Simulation summary

r2SCAN+rVV10 and r2SCAN predicts that Ba4P3 in Pbam has a frequency ω of the strongest infrared-active mode of 145 cm⁻¹, a band strength A of the most intense IR absorption of 592 km/mol, a combined IR intensity of all vibrational modes of 3565 km/mol and a highest infrared-active longitudinal optical mode frequency of 268 cm⁻¹.